{"compound": "Fe₄USi₄", "space_group": "I4/m", "system": "+1.2% biaxial strain in the (001) plane", "method": "MS0", "remark": "not the ground state", "magnetic moment [μB per atom]": 0.25}
{"compound": "ZnIr₂Cr", "space_group": "P4/mmm", "method": "GGA-PBEsol", "bulk modulus [GPa]": 270}